{"compound": "calcium zirconium trioxide", "space_group": "R3c", "method": "HSE06 hybrid DFT", "theoretical direct gap E_g^dir [eV]": 6.18}
{"compound": "CsNaSe2", "space_group": "R-3m", "method": "r2SCAN meta-GGA", "magnetic moment [μB per atom]": 0.0}